Calculated properties

Co12Pr2P7 in P-6, no. 174 by r²SCAN => shear modulus 103 GPa, Young's modulus 261 GPa
YPdPt4Al2 in I4/mmm by r²SCAN => shear modulus 76 GPa, Young's modulus 200 GPa
SnInV6 in P4/mmm, no. 123 by r²SCAN => shear modulus 54 GPa, Young's modulus 143 GPa
Mg2AgF6 in C2/m, no. 12 by r²SCAN => shear modulus 28 GPa, Young's modulus 75 GPa
NiBa2SbO6 in R-3m, no. 166 by r²SCAN => shear modulus 36 GPa, Young's modulus 97 GPa
NiBa2SeO6 in R-3m, no. 166 by r2SCAN+U => shear modulus 62 GPa, Young's modulus 158 GPa
InY4N5 in R-3m, no. 166 by r²SCAN => shear modulus 108 GPa, Young's modulus 268 GPa
Ti15YO24 in R-3, no. 148 by r2SCAN+U => shear modulus 69 GPa, Young's modulus 184 GPa
Nb11CrO12 in I4/mmm, no. 139 by r²SCAN => shear modulus 150 GPa, Young's modulus 376 GPa
Ag2LiF6 in P321, no. 150 by r²SCAN => shear modulus 16 GPa, Young's modulus 43 GPa
AlZn4AgCu2Ir2 in R-3m, no. 166 by r2SCAN+rVV10 => shear modulus 55.9 GPa, Young's modulus 151 GPa
Mn3GeC in I4/mcm, no. 140 by r²SCAN => shear modulus 92 GPa, Young's modulus 227 GPa
Sc2ZrCu in Cmcm by r²SCAN => shear modulus 27 GPa, Young's modulus 72 GPa
V2Ti3ZnN6 in Pc, no. 7 by r²SCAN => shear modulus 130 GPa, Young's modulus 332 GPa
ReMg6O8 in Fm-3m, no. 225 by r²SCAN => shear modulus 101 GPa, Young's modulus 245 GPa
VTa2O6 in P42/mnm, no. 136 by r2SCAN+U => shear modulus 93 GPa, Young's modulus 243 GPa
VCoAs in Pnma by r²SCAN => shear modulus 107 GPa, Young's modulus 266 GPa
WVO4 in Cmmm, no. 65 by r2SCAN+U => shear modulus 92.1 GPa, Young's modulus 245 GPa
Ru3WB in Pm-3m, no. 221 by r²SCAN => shear modulus 173 GPa, Young's modulus 437 GPa
orthorhombic SiS2 in Ibam, no. 72 by r²SCAN => shear modulus 6 GPa, Young's modulus 16 GPa
FeCr2P3 in Pnma, no. 62 by r²SCAN => shear modulus 108 GPa, Young's modulus 238 GPa
Tl2Pd9CoAs2 in Cmm2, no. 35 by PBEsol => shear modulus 55 GPa, Young's modulus 149 GPa
MnZrLuB6 in Pbam, no. 55 by r²SCAN => shear modulus 226 GPa, Young's modulus 514 GPa
AlLaSrO4 in I4mm, no. 107, NSP calculation by r²SCAN => shear modulus 90.1 GPa, Young's modulus 228 GPa